{"compound": "CNH₂* → CNH* + H* step on the Si-terminated RhSi(011) slab (MnP prototype, axes b < a < c)", "method": "r2SCAN+rVV10//rev-vdW-DF2", "remark": "not checked against measurements", "reaction energy (each species adsorbed separately) [eV]": 0.01}
{"compound": "MeCHO adsorbed on amorphous Si2N2O with 1.7 NH2, 3.4 OH and 3.4 NH per nm²", "system": "coverage 0.85 × 10¹⁴ cm⁻², molecular state", "method": "RPBE-D3//r2SCAN+rVV10", "remark": "not checked against measurements; one small patch, and a learned potential made the glass; the surface is metastable, as it has a lower form; at best metastable, as a reacted form is lower in r2SCAN+rVV10", "adsorption energy (negative if bound) [eV]": -0.88}